| Formula | Space group | Case | Theory | Remark | Result |
|---|---|---|---|---|---|
| ordered SrSe0.8Te0.2 (100) surface | I4/m | 14.9 Å film | r2SCAN | - | ionization potential 4.6 eV |
| Nb2CrFe3 | P63/mmc | - | MACE-MPA-0 (machine-learned potential) | - | bulk modulus 166 GPa |
| B6PAs3Sb2 | P3m1 | silicon-on-arsenic substitution (site 1 of 3), 1 in 12 | PET-OMat-S (machine-learned potential) | - | substitution energy 0.3 eV |
| Ga4AlBP6 | P3m1 | neutral gallium vacancy (site 4 of 4), 48-atom cell, from the pure elements | PBEsol | doubtful | formation energy 3.8 eV |
| ordered Sn0.3125Ge0.25Si0.4375 | Pm | - | HSE06 | - | theoretical gap between filled and empty levels 0.076 eV |
| Pb3CdS2Te2 | Pm | - | vdW-DF2 | - | theoretical widest gap near the Fermi level 0.515 eV; theoretical gap between filled and empty levels 0.515 eV |
| Ru2Ir3Zn (110) surface | P4/mmm | 3.8 Å film | LDA | - | work function 5.0 eV |
| CaNiAsN (100) surface | P4/nmm | 7.3 Å film | rVV10 | - | theoretical band gap 0.0 eV |
| Mg3CdSeTe3 | Amm2 | - | HSE06 | - | volume 32 Å³ per atom |
| Rb2VF2Cl4 (110) surface | C2/m | 22.4 Å film | PBEsol | - | net magnetic moment 0.1 μB per atom |
| IrCo6Ni5 | Cmmm | - | LDA | - | density of states within about 0.4 eV of the Fermi level 1.351 states/eV per atom; spin polarisation near the Fermi level -46.69 %; largest spin moment on one atom 1.602 μB |
| Sn3Ge2Si7 | Pm | - | r2SCAN | - | lattice constant a 7.071 Å; lattice constant b 4.064 Å; lattice constant c 9.926 Å |